Computed values

Crystal, System, Method, Remark, Relative energy (on-surface hydrogen taken as zero) [eV]
subsurface interstitial H under the Cu(100) surface, "the most weakly bound atom of an adsorbed layer of 10.2 H atoms/nm² (6 per cell), with the others left on the surface, most stable site 2.15 to 4.3 Å deep", rev-vdW-DF2, "this method missed its lab check on pure metals; metastable, as a structure with another adatom moved lies lower; reference state: metastable, as a structure with another adatom moved lies lower", 0.55